Simulation summary

CHC on O/Mo(110) at an O precoverage of 10.7 atoms/nm², periodic surface cell of 1.12 square nanometres by rev-vdW-DF2 (remark: the layer has a lower arrangement that the search missed) -> minimum adsorbate–surface C–Mo distance 2.00 Å, carbon–carbon bond length in the adsorbate 1.35 Å, length of the C–H bond in the adsorbed state 1.09 Å